Task: estimate the r²SCAN result for Co4PdIn5 [P4/mmm].
Answer: E_form 0.03 eV per atom

Q: What does r²SCAN give for Mg2MnRh3 [Cmmm]?
A: The E_form is -0.47 eV per atom.

Task: estimate the r²SCAN result for Ga3In14Pt2O8F15 [R-3, no. 148].
Answer: E_form -2.10 eV per atom

Task: estimate the r²SCAN result for RhInSr3O6 [R-3c, no. 167].
Answer: E_form -2.38 eV per atom